{"formula": "thermal ALD of CuAl2 on Al/Cu-terminated θ-CuAl2(101) from Cu(P(CH3)3)(acac), then AlCl3, then H2", "case": "doses: 10 Pa for 2 s then 100 Pa for 10 s then 100 Pa for 10 s, with 5 s purges, acac: acetylacetonate", "xc": "a mean-field microkinetic model on rev-vdW-DF2 (worse than guessing on published processes)", "remark": "this model missed its lab check; growth from the precursor alone may be false; the precursor already loosens a ligand as it lands; the model has no sink for the precursor's carbon, so any that stays limits growth; saturation is unsure, as dense layers rebuild the surface; no growth of CuAl2, with solid Al2O3 favoured; that may be false, as this functional puts deposition too far uphill; not yet steady", "net growth per cycle (GPC) of Al at 100 °C [atoms/nm²]": -0.017, "net growth per cycle (GPC) of Cu at 100 °C [atoms/nm²]": 0.052}
{"formula": "Ni₂Al₃ deposition by thermal ALD with successive exposures of aluminum-terminated Ni₂Al₃(10-11) to Ni(C5H7O2)2, AlCl₃ and H₂", "case": "doses: 10 Pa for 2 s then 100 Pa for 10 s then 100 Pa for 10 s, with 5 s purges, acac: acetylacetonate", "xc": "a mean-field microkinetic model on RPBE//rev-vdW-DF2 (worse than guessing on published processes)", "remark": "this model missed its lab check; the precursor already loosens a ligand as it lands; the model has no sink for the precursor's carbon, so any that stays limits growth; saturation is unsure, as dense layers rebuild the surface; no growth of Ni2Al3, with solid Al2O3 favoured; that may be false, as this functional puts deposition too far uphill", "net growth per cycle (GPC) of Al at 100 °C [atoms/nm²]": 0.00, "net growth per cycle (GPC) of Ni at 100 °C [atoms/nm²]": 0.00}
{"formula": "Ni(EtCp)2/Al(CH₃)₃ thermal ALD of NiAl on Al/Ni-terminated NiAl(110)", "case": "doses: 10 Pa for 2 s then 100 Pa for 10 s, with 5 s purges", "xc": "a mean-field microkinetic model on r2SCAN+rVV10//rev-vdW-DF2 (worse than guessing on published processes)", "remark": "this model missed its lab check; growth from the precursor alone may be false; the model has no sink for the precursor's carbon, so any that stays limits growth; no growth of NiAl, with solid C favoured; that may be false, as this functional puts deposition too far uphill", "net growth per cycle (GPC) of Al at 300 °C [atoms/nm²]": 0.00, "net growth per cycle (GPC) of Ni at 300 °C [atoms/nm²]": 0.00}
{"formula": "thermal ALD of CuAl on Al/Cu-terminated η2-CuAl(001) (axes b < c < a) from Cu(P(CH3)3)Cp, then Al(CH3)2Cl, then H2", "case": "doses: 10 Pa for 2 s then 100 Pa for 10 s then 100 Pa for 10 s, with 5 s purges", "xc": "a mean-field microkinetic model on rev-vdW-DF2 (worse than guessing on published processes)", "remark": "this model missed its lab check; the precursor already loosens a ligand as it lands; the model has no sink for the precursor's carbon, so any that stays limits growth; saturation is unsure, as dense layers rebuild the surface; self-limited growth, off the film's composition, with solid C favoured; the amount may depend on the film's assumed reach", "net growth per cycle (GPC) of Al at 300 °C [atoms/nm²]": 1.0, "net growth per cycle (GPC) of Cu at 300 °C [atoms/nm²]": 4.0, "net growth per cycle (GPC) of Al at 400 °C [atoms/nm²]": 4.5, "net growth per cycle (GPC) of Cu at 400 °C [atoms/nm²]": 10}
{"formula": "thermal ALD of ZrAl3 on Al-terminated D023-ZrAl3(110) from Zr(N(CH3)2)3Cp, then Al(CH3)2Cl, then H2", "case": "doses: 10 Pa for 2 s then 100 Pa for 10 s then 100 Pa for 10 s, with 5 s purges", "xc": "a mean-field microkinetic model on optB88-vdW//rev-vdW-DF2 (worse than guessing on published processes)", "remark": "this model missed its lab check; the model has no sink for the precursor's carbon, so any that stays limits growth; etching, with solid ZrC favoured; that may be false, as this functional puts deposition too far uphill", "net growth per cycle (GPC) of Al at 300 °C [atoms/nm²]": -0.62, "net growth per cycle (GPC) of Zr at 300 °C [atoms/nm²]": -0.21}